Computed values

[DFT-PBE] SnO₂(0001) surface (P3₂21, No. 154), 8.4 Å slab: ionization potential (IP) = 7.28 eV [measured: SnO2 (P42/mnm): ionisation energy = 8.6 eV]
[DFT-PBE] zinc-blende SiGe(110) surface (F-43m, No. 216), 4.0 Å film with H-terminated surfaces: ionization potential (IP) = 5.04 eV